Calculations on Cs4PuF10 in I4/m with DFT-HSE06 yield a calculated Eg (one spin channel) of 5.64 eV.

With DFT-r2SCAN, we obtain for TaRuIrGa in I-4m2 a mean ε2 over 800–2500 nm (interband only, no Drude term) of 4.8.

With DFT-r2SCAN, we obtain for MgZrZn6 in Amm2 an occupation n_4d per Zr atom of 4.1, an occupied Zr 4d band centre relative to EF of -1.87 eV, an occupation n_3d per Zn atom of 10 and an occupied Zn 3d band centre relative to EF of -7.60 eV.

Calculations on Ba2Cu3ScO6 in P4/mmm with r2SCAN+U yield a formation energy from the elements of -2.12 eV atom⁻¹.